r2SCAN gives interfacial sulfur impurity on silicon lattice sites, NiSi(212) on Si(001) (1.69 x 10^14 cm^-2) (remark: the contact is strongly strained; a lone dopant may differ; an idealized interface; this method failed its lab check) an energy for Si-site substitution in the NiSi interior with respect to the main interfacial site of 1.14 eV. HSE06 predicts that NiSi(101)/Si(111) interface with interstitial Cl (1.95 x 10^14 cm^-2) (remark: another sort of site lies lower; a lone dopant may differ; an idealized interface; the same calculation in r2SCAN failed its lab check) has a ΔE (main interface site → interstitial site in Si interior) of 2.28 eV, an energy difference ΔE for Si-site substitution in the first NiSi atomic layer, measured from the main interface site of -1.04 eV, a ΔE (main interface site → interfacial interstitial site) of 0.00 eV and an energy of the interstitial configuration in the interior of the NiSi layer, measured from the primary interface site of 4.64 eV.